Computed values

CoFe in #65 / LDA (remark: doubtful: it includes the strain energy of another functional's geometry) / heat of formation 0.05 eV per atom